Within r2SCAN+U, VBaOF4 (Pca2_1) is found to have a mean spins with what they induce (V) of 1 μB.
Within r2SCAN+rVV10, TcRb2Br2Cl4 (I4/mmm) is found to have a mean spins with what they induce (Tc) of 3 μB.
CuHPO3·2H2O (P2_12_12_1) was studied in r²SCAN, where its mean spins with what they induce (Cu) equals 1 μB.
monazite CrLaO4 was studied in r2SCAN+U, where its mean spins with what they induce (Cr) equals 1 μB.
Within r2SCAN+U, GaNiBO4 (Cmcm) is found to have a mean spins with what they induce (Ni) of 2 μB.
Within r2SCAN+U, Eu2SrSbI3 (P4/mmm) is found to have a mean spins with what they induce (Eu) of 6.96 μB.
Within r²SCAN, CaAgC2O6 (C2/c) is found to have a mean spins with what they induce (Ag) of 0.90 μB.
KFeCO7P (P2_1) was studied in r2SCAN+U, where its mean spins with what they induce (Fe) equals 4 μB.
N2H8TiF5 (Pnma) was studied in r2SCAN+U+rVV10, where its mean spins with what they induce (Ti) equals 1 μB.
Within r²SCAN, CaFeSi (P4/nmm) is found to have a mean spins with what they induce (Fe) of 2.61 μB.
Within r2SCAN+U, beta-NaVO5P is found to have a mean spins with what they induce (V) of 1 μB.
Mn2NiTl2O6 (R-3) was studied in r2SCAN+U+rVV10, where its mean spins with what they induce (Ni) equals 2 μB and its mean spins with what they induce (Mn) equals 3 μB.
Within r2SCAN+U, VTiO4 (C2/m) is found to have a mean spins with what they induce (V) of 1 μB.
Within r2SCAN+rVV10, RhLiRbCl6 (C2) is found to have a mean spins with what they induce (Rh) of 1 μB.
Within r2SCAN+U, FeNaGe2O6 pyroxene is found to have a mean spins with what they induce (Fe) of 5 μB.
V2CrCsO7 (P2/c) was studied in r2SCAN+U, where its mean spins with what they induce (Cr) equals 3 μB.
Within r2SCAN+U, CrGeVO6 (P42nm) is found to have a mean spins with what they induce (Cr) of 3 μB.
MnLiH4P4O14 (P-1) was studied in r2SCAN+U+rVV10, where its mean spins with what they induce (Mn) equals 4 μB.
Within r2SCAN+U, FeBa2TeO6 (C2/m) is found to have a mean spins with what they induce (Fe) of 4 μB.
Within r²SCAN, MoFeP (Pnma) is found to have a mean spins with what they induce (Mo) of 0.80 μB.
Within r²SCAN, AlRuF6 (R-3) is found to have a mean spins with what they induce (Ru) of 1 μB.
Within r²SCAN, SrTcO3 (Pnma) is found to have a mean spins with what they induce (Tc) of 2.56 μB.
Within r²SCAN, HfCrCuS4 (Imma) is found to have a mean spins with what they induce (Cr) of 3 μB.
Cr2O3 (Pbcn) was studied in r2SCAN+U, where its mean spins with what they induce (Cr) equals 3 μB.